Calculated properties

Formula & Symmetry & Case & Functional & Remark & E$_{vac}$ − E$_{F}$ [eV] & experimental value \\
\hline
Bi4S3Te3 & - & As substituting for S (3-fold site) in a sheet, 1 in 6 & LDA & doubtful & 5.87 & - \\
WMoO6 & - & Nb substituting for W in a sheet, 1 in 4 & PBEsol & doubtful & 9.13 & - \\
NiAs-type SnCu & P63/mmc & (10-10) surface, 10.7 Å film & PBEsol & - & 4.42 & - \\
Ti$_{2}$CN (110) & P4/mmm, no. 123 & slab thickness = 8.6 Å & PW91 & - & 3.51 & - \\
Sn & - & (001) film, about 9 Å thick, with As for the outermost Sn & WC & - & 4.32 & - \\
NaFeAs (sodium iron arsenide) & - & (100)-cut slab, ~14 Å thick, indexed on the ordered crystal's axes & PBE & doubtful: the cells may be in different spin or electronic states, so their differences needn't come from the stated change & 3.41 & - \\
Ti2SiGe & Pmn21 & (100) surface, 7.3 Å film & r2SCAN & - & 3.94 & - \\
Ti-Au compound TiAu$_{2}$ & I4/mmm, no. 139 & (001)-oriented surface, slab thickness = 4.2 Å & PBEsol & - & 5.11 & - \\
VSnS$_{4}$ (vanadium tin sulfide) & C2/m, no. 12 & two-dimensional (2D) nanosheet, 2 ML & PW91 & - & 6.00 & - \\
VCoSi (vanadium cobalt silicide) & Pnma, no. 62 & (100)-oriented surface, slab thickness = 11.8 Å & PBEsol & - & 4.91 & - \\
MnSb & P63/mmc & (11-20) surface, 8.0 Å film & PBE & - & 4.13 & - \\
FeTeS (100) & Pmn2$_{1}$, no. 31 & slab thickness = 3.6 Å & optB86b-vdW & doubtful & 4.84 & - \\
TiC (titanium carbide) & - & (001)-cut slab, ~9 Å thick, outermost Ti replaced by Mo & PBE & - & 3.87 & - \\
Mn-Fe-Al-Sn compound MnFeAl$_{2}$Sn$_{2}$ & P$\bar{4}$m2, no. 115 & (001)-oriented surface, slab thickness = 6.0 Å & PBE & - & 4.51 & - \\
Ti$_{3}$MoSi$_{2}$C$_{6}$ (100) & C2, no. 5 & slab thickness = 4.8 Å & r2SCAN & - & 4.25 & - \\
MoWN$_{2}$ (molybdenum tungsten nitride) & P$\bar{6}$m2, no. 187 & (11$\bar{2}$0)-oriented surface, slab thickness = 8.5 Å & PBEsol & - & 4.48 & - \\
MgNi$_{2}$P (magnesium nickel phosphide) & Pnma, no. 62 & (100)-oriented surface, slab thickness = 6.4 Å & PBEsol & - & 3.58 & - \\
SnC (tin carbide) & P3m1, no. 156 & (11$\bar{2}$0)-oriented surface, slab thickness = 5.4 Å & PBE & - & 4.28 & - \\
Au-Ga compound AuGa & - & (001)-cut slab, ~9 Å thick, outermost Ga replaced by Zn & LDA & - & 4.52 & - \\
NbWS$_{4}$ (niobium tungsten sulfide) & Cm, no. 8 & two-dimensional (2D) nanosheet, 2 ML & PBE & - & 6.02 & - \\
Ni-Fe compound NiFe & P$\bar{6}$m2, no. 187 & (11$\bar{2}$0)-oriented surface, slab thickness = 4.9 Å & PBE & - & 3.78 & - \\
rutile CrO2 & P42/mnm & (100) surface, 8.8 Å film & PBEsol & - & 5.98 & - \\
rutile VO$_{2}$ (001) & P4$_{2}$/mnm, no. 136 & slab thickness = 7.1 Å & RPBE & - & 4.78 & VO2 (P21/c): work function 4.81 eV \\
C & - & sheet & HSE06 & doubtful & 4.30 & - \\